Simulation summary

Ga4Au3RhY2 (P-4m2, no. 115)
functional: DFT (r2SCAN)
interband ε2 (3 eV): 14
interband ε2 (5 eV): 6.0

SnZn5Sr2 (Cmcm, no. 63)
functional: DFT (r2SCAN)
interband ε2 (3 eV): 11
interband ε2 (5 eV): 4.4

InPd2BaSb (P4/nmm, no. 129)
functional: DFT (r2SCAN)
interband ε2 (0.5 eV): 58
interband ε2 (0.75 eV): 39
interband ε2 (1 eV): 27
interband ε2 (1.25 eV): 20
interband ε2 (1.5 eV): 13
interband ε2 (2 eV): 7.4

Ru5Hf4Sc (P4/mmm, no. 123)
functional: DFT (r2SCAN)
interband ε2 (0.5 eV): 21
interband ε2 (0.75 eV): 14
interband ε2 (1 eV): 12
interband ε2 (1.25 eV): 18
interband ε2 (1.5 eV): 24
interband ε2 (2 eV): 23

Sn8CaSr2 (C2/m, no. 12)
functional: DFT (r2SCAN)
interband ε2 (0.5 eV): 54
interband ε2 (0.75 eV): 44
interband ε2 (1 eV): 38
interband ε2 (1.25 eV): 30
interband ε2 (1.5 eV): 26
interband ε2 (2 eV): 24

titanium(II) telluride (TiTe) (P63/mmc, no. 194)
functional: DFT (r2SCAN)
interband ε2 (3 eV): 6.6
interband ε2 (5 eV): 8.9

Al8Ni4Sr (I4/mmm, no. 139)
functional: DFT (r2SCAN)
interband ε2 (3 eV): 20
interband ε2 (5 eV): 9.6

Sn2AuAgLa2 (P3m1, no. 156)
functional: DFT (r2SCAN)
interband ε2 (0.5 eV): 13
interband ε2 (0.75 eV): 11
interband ε2 (1 eV): 13
interband ε2 (1.25 eV): 22
interband ε2 (1.5 eV): 40
interband ε2 (2 eV): 22

PrZn11 (I41/amd)
functional: DFT (r2SCAN)
interband ε2 (0.5 eV): 64
interband ε2 (0.75 eV): 54
interband ε2 (1 eV): 40
interband ε2 (1.25 eV): 37
interband ε2 (1.5 eV): 43
interband ε2 (2 eV): 46

In2ScF6 (P-1, no. 2)
functional: DFT (r2SCAN)
interband ε2 (0.5 eV): 0.00
interband ε2 (0.75 eV): 0.00
interband ε2 (1 eV): 0.00
interband ε2 (1.25 eV): 0.00
interband ε2 (1.5 eV): 0.00
interband ε2 (2 eV): 0.00

Zr6AlN4 (Cmcm, no. 63)
functional: DFT (r2SCAN)
interband ε2 (0.5 eV): 61
interband ε2 (0.75 eV): 46
interband ε2 (1 eV): 39
interband ε2 (1.25 eV): 30
interband ε2 (1.5 eV): 24
interband ε2 (2 eV): 16

InAu4P10 (R3m, no. 160)
functional: DFT (r2SCAN)
interband ε2 (0.5 eV): 13
interband ε2 (0.75 eV): 8.1
interband ε2 (1 eV): 3.4
interband ε2 (1.25 eV): 2.5
interband ε2 (1.5 eV): 4.3
interband ε2 (2 eV): 6.6

SnInPd2Sr (P4/nmm, no. 129)
functional: DFT (r2SCAN)
interband ε2 (3 eV): 5.9
interband ε2 (5 eV): 5.4

Pd5Au2Al (I4/mmm)
functional: DFT (r2SCAN)
interband ε2 (3 eV): 11
interband ε2 (5 eV): 5.0

Hf4NiPt (I422)
functional: DFT (r2SCAN)
interband ε2 (0.5 eV): 122
interband ε2 (0.75 eV): 87
interband ε2 (1 eV): 57
interband ε2 (1.25 eV): 39
interband ε2 (1.5 eV): 29
interband ε2 (2 eV): 19

Au6RuHf2 (C2/m, no. 12)
functional: DFT (r2SCAN)
interband ε2 (3 eV): 19
interband ε2 (5 eV): 8.6

Ga2Zn4Ca3 (C2/m, no. 12)
functional: DFT (r2SCAN)
interband ε2 (3 eV): 9.9
interband ε2 (5 eV): 4.8

Rh2PaCa2 (C2/c, no. 15)
functional: DFT (r2SCAN)
interband ε2 (0.5 eV): 38
interband ε2 (0.75 eV): 26
interband ε2 (1 eV): 26
interband ε2 (1.25 eV): 25
interband ε2 (1.5 eV): 21
interband ε2 (2 eV): 15

Sn3FeCa (I4mm, no. 107)
functional: DFT (r2SCAN)
interband ε2 (0.5 eV): 78
interband ε2 (0.75 eV): 53
interband ε2 (1 eV): 28
interband ε2 (1.25 eV): 24
interband ε2 (1.5 eV): 27
interband ε2 (2 eV): 25

BiGa2Rh5Y2 (P4/mbm, no. 127)
functional: DFT (r2SCAN)
interband ε2 (0.5 eV): 48
interband ε2 (0.75 eV): 39
interband ε2 (1 eV): 44
interband ε2 (1.25 eV): 33
interband ε2 (1.5 eV): 26
interband ε2 (2 eV): 18

AuPd3Sr2As4 (P-4m2, no. 115)
functional: DFT (r2SCAN)
interband ε2 (0.5 eV): 55
interband ε2 (0.75 eV): 50
interband ε2 (1 eV): 42
interband ε2 (1.25 eV): 26
interband ε2 (1.5 eV): 17
interband ε2 (2 eV): 8.2

Bi6AuAg (R-3, no. 148)
functional: r2SCAN+rVV10
interband ε2 (0.5 eV): 200
interband ε2 (0.75 eV): 92
interband ε2 (1 eV): 64
interband ε2 (1.25 eV): 46
interband ε2 (1.5 eV): 33
interband ε2 (2 eV): 25

cubic Mn7CdO12
functional: r2SCAN+U
interband ε2 (0.5 eV): 7.7
interband ε2 (0.75 eV): 8.8
interband ε2 (1 eV): 7.7
interband ε2 (1.25 eV): 4.5
interband ε2 (1.5 eV): 2.5
interband ε2 (2 eV): 2.6

Zn2NiSc (Cmcm, no. 63)
functional: DFT (r2SCAN)
interband ε2 (3 eV): 12
interband ε2 (5 eV): 6.4